First-principles data

Formula & Space group & Case & Functional & Remark & Result \\
\hline
InAl$_3$As$_4$ & #215 & Li incorporated on the In sublattice, atomically ordered alloy & DD-RSH-CAM & not converged with the cell's size; may be too deep & free-to-bound emission linewidth at 300 K (electron capture in charge state -1) 0.34 eV \\
MgZn3Se4 & P-43m & W on Zn's site, an ordered alloy & DD-RSH-CAM & - & free-to-bound emission linewidth at 300 K (electron capture in charge state +2) 0.36 eV \\
GaAlSb2 & P-4m2 & interstitial Ni, an ordered alloy & DFT-HSE06 & a lower state may be missing; this method missed its lab check on levels & free-to-bound emission linewidth at 300 K (electron capture in charge state +1) 0.23 eV \\
Mg$_3$CdTe$_4$ & #215 & Ge incorporated on the Mg sublattice, atomically ordered alloy & DFT-HSE06 & - & free-to-bound emission linewidth at 300 K (electron capture in charge state +1) 0.33 eV \\
HZO & #4 & interstitial Cr, atomically ordered alloy & DFT-HSE06 & a lower state may be missing; this method missed its lab check on levels & FWHM at 300 K of the luminescence from hole capture by a centre of charge +2 0.66 eV \\
zinc-blende aluminium phosphide & - & Rh incorporated on the Al sublattice & DFT-HSE06 & - & free-to-bound emission linewidth at 300 K (electron capture in charge state +1) 0.31 eV \\
GaAl$_7$N$_8$ & #8 & K incorporated on the Ga sublattice, atomically ordered alloy & DD-RSH-CAM & - & free-to-bound emission linewidth at 300 K (electron capture in charge state -1) 0.66 eV \\
ScAl7N8 & Cm & K on Sc's site, an ordered alloy & DD-RSH-CAM & - & free-to-bound emission linewidth at 300 K (electron capture in charge state -1) 0.66 eV \\